Simulation summary

PBEsol predicts that Li3Pb in Fm-3m (on the lattice of Li3Ge) has a DOS within ~0.2 eV of E_F of 0.259 states/eV per atom and an average Fermi velocity of 9.550 10⁵ m/s.
GFN1-xTB (tight binding) predicts that 10H-silicon carbide in #156 ([11̄00] axis strained uniaxially by +3.6%) has a conduction-band effective mass of 0.62 m_0. Experimentally, unstrained SiC (alpha, wurtzite, P63mc) has an electron mass of 0.6 m_e (300 K).
HSE06@PBE predicts that LiTlCl3 in Fm-3m (remark: doubtful: differences from other cells or methods may come from unequal k-meshes, smearings or other settings) has a calculated min. direct gap of 2.106 eV.
PBEsol predicts that CoPtSi₄ in #166 has a crystal density of 7.167 g/cm³, a mean nearest-neighbour distance of 2.323 angstrom, a length of lattice vector a of 3.883 angstrom, a c-axis lattice parameter of 39.01 angstrom and a ⟨d_NN⟩ (Pt site, 8-fold coordination) of 2.473 angstrom.